Q: What does r²SCAN+SOC give for Ca2Pt2Hg in Immm?
A: The volume is 22.1 Å³ per atom.

Task: estimate the PET-OMat-S (machine-learned potential) result for InNi<sub>2</sub>U<sub>2</sub> in P4/mbm.
Answer: volume 19.3 Å³ per atom